Simulation summary

formula; case; theory; remark; Rh 3d5/2 core-level binding energy relative to E_F (calibrated against one experimental peak) [eV]; Rh 3d5/2 CLS relative to the substrate component [eV]
bare Rh(111); "surface Rh atom (bonded to 9 Rh, and to O of the adsorbate; 0.1 Å above the adsorbate-free surface's top heavy atom; one of 6 alike) beside the adsorbed product of the step O2 → O* + O* (O2 dissociates at its O-O bond), coverage 1.01 per nm²"; RPBE ΔSCF on r2SCAN+rVV10 geometries; the product may have lower forms; 307.13; -0.09